Simulation summary

We ran a photodiode's simulation (drift-diffusion from r2SCAN and HSE06, with an input set by hand) on TiNBr (titanium nitride bromide) in P4/nmm, no. 129 (wavelength: 850, thickness: 1500, diameter: 30, bias: 3, gap: HSE06, bands: hse06, shift: -0.2) (remark: with an input set by hand) and found that its photodiode quantum efficiency (QE) at 850 nm is 100 % and its J_sat is 1896.5 A/cm².